Simulation summary

Task: estimate the r2SCAN+rVV10//rev-vdW-DF2 result for the dissociation of adsorbed CH3CH2CH2 into adsorbed CH3CHCH2 and H on the Si/Ti-terminated Ti5Si3(0001) surface (remark: not checked against measurements; run without spin, with rev-vdW-DF2's change with spin added; the program warned about an electronic state).
Answer: surface reaction energy ΔE, each adsorbate in its own cell -0.73 eV

Q: What does optB88-vdW//rev-vdW-DF2 give for the elementary step CHNH* + * → CNH* + H* on NiAl(100) with Al termination (remark: not checked against measurements)?
A: The surface reaction energy ΔE, each adsorbate in its own cell is 0.52 eV.

Q: What does optB88-vdW//rev-vdW-DF2 give for H2O2* dissociation to 2 OH* on Mo(110) pre-covered with 10.7 O atoms/nm² (slab area 1.12 × 10⁻¹⁴ cm² per cell) (remark: not checked against measurements; an adsorbed state may be short-lived; the layer has a lower arrangement that the search missed)?
A: The surface reaction energy ΔE, each adsorbate in its own cell is -5.09 eV.

Q: What does optB88-vdW//rev-vdW-DF2 give for Ta(CH3)2Cl2* → Ta(CH3)Cl2* + CH3* on the N-terminated ε-TaN(10-11) surface (remark: this method puts whole depositions too far uphill)?
A: The surface reaction energy ΔE, each adsorbate in its own cell is -0.69 eV.

Task: estimate the r2SCAN+rVV10//rev-vdW-DF2 result for the reaction CCHCHCHC* → CHCHCHC* + C* on Ru/Si-terminated CsCl-type RuSi(110) precovered with 14.4 Si per nm² (slab area 0.97 × 10⁻¹⁴ cm² per cell) (remark: not checked against measurements; the surface itself rearranges).
Answer: surface reaction energy ΔE, each adsorbate in its own cell 0.75 eV

Q: What does rev-vdW-DF2 give for (CH3)3CNH2* → (CH3)3CNH* + H* on Al-terminated Al3Ta(110) with 17.2 Al/nm² preadsorbed (slab area 1.4 × 10⁻¹⁴ cm² per cell) (remark: not checked against measurements)?
A: The surface reaction energy ΔE, each adsorbate in its own cell is -0.41 eV.

Q: What does HSE06-D3(BJ)//r2SCAN+rVV10 give for the reaction AsH2* + H* → AsH* + H2(g) (elimination from an adsorbed fragment; the group's H leaves with the other site's H, and its As atom bonds to that site) at two bonded surface atoms (Ga-AsH2 and As-H) on otherwise unpassivated GaAs(110) surface (slab model with a 1.35 nm² lateral cell) (remark: not checked against measurements)?
A: The overall reaction energy, products separated is 0.72 eV.

Q: What does r2SCAN+rVV10//rev-vdW-DF2 give for the reaction CH2C(O)CCHC* → CHC(O)CCHC* + H* on Ir(100) (remark: not checked against measurements)?
A: The surface reaction energy ΔE, each adsorbate in its own cell is -0.43 eV.

Task: estimate the optB88-vdW//rev-vdW-DF2 result for the reaction Sc(MeCp)2* → Sc(cyclo[C(CH2)CHCHCHCH])(MeCp)* + H* on Sc/Si-terminated ScSi(010) (axes c < a < b) (remark: this method puts whole depositions too far uphill).
Answer: surface reaction energy ΔE, each adsorbate in its own cell -0.06 eV

Task: estimate the HSE06-D3(BJ)//r2SCAN+rVV10 with a ωB97M-V cluster correction result for the etch step (*Ge)3GeH + H(g) → (*Ge)2GeH2 + *Ge• (H• breaking the Ge-Ge back bond) on H/Ge(111) at a coverage of one H on every top-layer Ge atom (simulation box with 1.25 nm² in-plane area) (remark: not checked against measurements).
Answer: E(product) − E(separated reactants) -0.83 eV

Task: estimate the rev-vdW-DF2//r2SCAN+rVV10 result for the etch step (*O)SiF3 + HCl(g) → *OH + SiClF3(g) (HCl breaking the last Si-O back bond; once the site has reacted with 2 HF; the site also has a dative bond to *NH2) on amorphous Si2N2O with 1.7 NH2, 3.4 OH and 3.4 NH per nm² (at the Si that starts bonded to F at 1.64, F at 1.64, F at 1.67, N at 1.75 and O at 1.77 Å, whose 1.77 Å bond breaks, 1.18 nm² cell) (remark: not checked against measurements; one patch of a glass that a learned potential made; one site of one small amorphous model; the reference surface relaxed to a lower form; the surface is metastable, as it has a lower form).
Answer: ΔE on going from isolated reactants to isolated products at the preferred site among those tested 0.09 eV

Task: estimate the r2SCAN+rVV10//rev-vdW-DF2 result for the reaction O2* → 2 O* on Ru(10-15) precovered with 1.2 dmpd per nm² (1.69 nm² cell, dmpd: 2,4-dimethylpentadienyl) (remark: not checked against measurements; an adsorbed state may be short-lived; it may split as it lands).
Answer: surface reaction energy ΔE, each adsorbate in its own cell -3.81 eV

Q: What does r2SCAN on r2SCAN+rVV10 geometries give for the reaction Al-O + NH3 → Al-NH2 + H-O of one molecule with one Al-O bond in amorphous Al3O3N (at one 1.98 Å bond picked as typical, with the attacked Al bonded to 3 O and 2 N, and the leaving O to 3 Al at angles of 88° and 123° to the bond) (remark: the same calculation in r2SCAN+rVV10 missed its lab check on reaction energies; a learned potential made the glass; other bonds change too; the search is unsure in glasses with a metal)?
A: The overall reaction energy from the free gas molecule and guest-free glass to the product (negative if downhill) is 2.68 eV.

Task: estimate the ωB97M-V//r2SCAN+rVV10 result for the ligand transfer F* + In(CH3)3 → CH3* + InF(CH3)2, which hands CH3 to a top Li atom (originally bonded to 5 F) on LiF(100) (1.18 nm² cell) (remark: not checked against measurements; the ligand ends on another atom).
Answer: ΔE_rxn (separated reactants → separated products) 2.31 eV

Q: What does optB88-vdW//rev-vdW-DF2 give for the reaction Ti(N(CH3)2)3(Cp)* + H* → Ti(N(CH3)2)3* + CpH* on Si/Ti-terminated C54-TiSi2(131) (axes a < b < c) (remark: this method puts whole depositions too far uphill; an adsorbate's ring lies on the surface, and has nearly left its metal)?
A: The surface reaction energy ΔE, each adsorbate in its own cell is -1.84 eV.

Task: estimate the RPBE//r2SCAN+rVV10 result for the etch step (*Si)SiBr3 + Cl2(g) → *SiCl + SiBr3Cl(g) (Cl2 breaking the last Si-Si back bond; once the site has reacted with 2 Br2) on Si(100)-(2×1), with one Br on each dimer atom (1.18 nm² cell) (remark: not checked against measurements; includes the strain of a crowded layer; may include the relief of strain in an etched pit).
Answer: ΔE (separated reactants → separated products) -6.46 eV

Task: estimate the PBE0-D3(BJ) on r2SCAN+rVV10 geometries result for the reaction Zr-O + HCl → Zr-Cl + H-O of one molecule with one Zr-O bond in Zr2Al2O7 (amorphous) (site-averaged over 3 representative bonds) (remark: the same calculation in r2SCAN+rVV10 missed its lab check on reaction energies; a learned potential made the glass; the search is unsure in glasses with a metal; many such bonds gave no path; at some sites the attacked bond doesn't fully break; at some sites it includes a lasting rearrangement of the glass).
Answer: overall reaction energy from the free gas molecule and guest-free glass to the product (negative if downhill) 1.80 eV

Task: estimate the rev-vdW-DF2 result for CH3CH(CH3)N* → CH3C(CH3)N* + H*, Al/Cu-terminated θ-CuAl2(101) (remark: not checked against measurements).
Answer: surface reaction energy ΔE, each adsorbate in its own cell 0.49 eV

Task: estimate the r2SCAN+rVV10//rev-vdW-DF2 result for SiH3Cl* → SiH3* + Cl* on Si-terminated tetragonal WSi2(112) with 14.5 preadsorbed Si atoms/nm² (slab area 1.24 × 10⁻¹⁴ cm² per cell) (remark: not checked against measurements; the surface itself rearranges; the layer rearranges into a lower form than its reference; an adsorbed state may be short-lived; the search may have missed a lower arrangement of the layer).
Answer: surface reaction energy ΔE, each adsorbate in its own cell -1.36 eV

Task: estimate the RPBE//rev-vdW-DF2 result for the reaction Al(N(CH3)2)3Cl* → Al(N(CH3)2)2Cl* + N(CH3)2* on Al-terminated Ni2Al3(10-11) (remark: this method puts whole depositions too far uphill).
Answer: surface reaction energy ΔE, each adsorbate in its own cell -1.36 eV

Task: estimate the rev-vdW-DF2//r2SCAN+rVV10 result for the reaction O-H* + AlMe2(OiPr) → O-AlMe(OiPr)* + CH4 (first ligand exchange) on monoclinic HfO2(-111) surface, hydroxylated to 2.3 terminal OH nm⁻² and 2.3 bridging OH nm⁻², with 2.3 H2O nm⁻² (slab model with a 1.31 nm² lateral cell) (remark: not checked against measurements).
Answer: ΔE_rxn from the separated reactants to the separated products -3.60 eV, best-site reaction energy including product desorption, from separated reactants to separated products (best of the sites found) -3.60 eV, product-complex energy relative to the separated reactants (products adsorbed, not yet desorbed) -3.79 eV and E_des (product) 0.20 eV

Task: estimate the r2SCAN+rVV10//rev-vdW-DF2 result for the dissociation of adsorbed CO2 into adsorbed CO and O on the Al/Ru-terminated RuAl(110) surface (remark: not checked against measurements; the slab's lower magnetic state isn't used).
Answer: surface reaction energy ΔE, each adsorbate in its own cell -1.73 eV

Q: What does r2SCAN+rVV10 give for the reaction Si-O + CH3OH → Si-OCH3 + H-O of one molecule with one Si-O bond in organosilicate glass (SiCOH) with CH3/Si = 1/3 (Si30C10O55H30 model) (local geometry of one site selected for a low transition state: Si–O 1.62 Å, Si–O–Si 122°, 4 O nearest neighbours at the attacked Si, 2 Si at the leaving O) (remark: this method missed its lab check on reaction energies; the glass is a bond-switching model)?
A: The overall reaction energy from the free gas molecule and guest-free glass to the product (negative if downhill) is -0.34 eV.

Q: What does optB88-vdW//rev-vdW-DF2 give for the reaction NiCl* + H* → Ni* + HCl* on Ni/Si-terminated NiSi(010) (axes b < a < c) (remark: this method puts whole depositions too far uphill)?
A: The surface reaction energy ΔE, each adsorbate in its own cell is 1.42 eV.

Task: estimate the r2SCAN+rVV10//rev-vdW-DF2 result for the reaction NH3* + O* → NH2* + OH* on Hf/N-terminated HfN(100) (remark: not checked against measurements).
Answer: surface reaction energy ΔE, each adsorbate in its own cell -0.71 eV

Task: estimate the optB88-vdW//rev-vdW-DF2 result for *HCO → *CO + *H over Rh(100) (remark: not checked against measurements).
Answer: surface reaction energy ΔE, each adsorbate in its own cell -0.65 eV

Task: estimate the rev-vdW-DF2 result for the reaction Al(CH3)3Cl* + WO2Cl* → Al(CH3)2Cl* + WO2(CH3)Cl* on W(110) (remark: this method puts whole depositions too far uphill; a bond is so stretched that an adsorbate may be little more than its pieces).
Answer: surface reaction energy ΔE, each adsorbate in its own cell 0.22 eV

Q: What does r2SCAN+rVV10 give for the etch step *TaF4 + *F → TaF5(g) (the Ta is an adatom, and takes F from the terrace) on Ta(110) with 0.8 F per nm² on its terrace (1.23 nm² cell) (remark: not checked against measurements)?
A: The reaction energy to the adsorbed product in its lowest form found is 1.15 eV.

Q: What does HSE06-D3(BJ)//r2SCAN+rVV10 give for the reaction AsH2C(CH3)3(g) → AsHC(CH3)3* + H* (dissociative adsorption) at the two atoms of one dimer (bare As and bare As) on bare AlAs (001) slab with a c(4×4)β surface reconstruction (central dimer of the block, 1.28 nm² surface cell) (remark: not checked against measurements; other bonds change too)?
A: The energy of the product relative to the separated reactants is 0.60 eV.

Task: estimate the r2SCAN+rVV10 result for the ligand transfer F* + Ga(NMe2)3 → NMe2* + GaF(NMe2)2, which hands NMe2 to a top In atom (originally bonded to 3 O and 3 F) on fluorinated bixbyite In2O3(111) with 3.4 F/nm² (periodic surface cell, 1.78 nm² in area) (remark: not checked against measurements; its electronic state is in doubt).
Answer: final-state energy before desorption, relative to the separated reactants -1.28 eV

Task: estimate the rev-vdW-DF2//r2SCAN+rVV10 result for the reaction SiH2Cl* → SiHCl* + H* (decomposition of an adsorbed fragment; the group's H moves to a surface Si atom that is three or more bonds from its site, and its Si atom bonds to a surface Si atom that is two bonds from its site) at the two atoms of one dimer (Ge-SiH2Cl and Ge-Cl) on otherwise uncovered silicon (001) surface with 2×1 periodicity (slab model with a 2.36 nm² lateral cell) (remark: not checked against measurements; the reference surface relaxed to a lower form).
Answer: E_rxn to the product, at the best site located -0.80 eV

Task: estimate the rev-vdW-DF2 result for the dissociation of adsorbed CH3C(CH2)NCCH3 into adsorbed CH3CNC(CH2)CH2 and H on the Co/Si-terminated CoSi2(110) surface (remark: not checked against measurements; the surface itself rearranges).
Answer: surface reaction energy ΔE, each adsorbate in its own cell 0.10 eV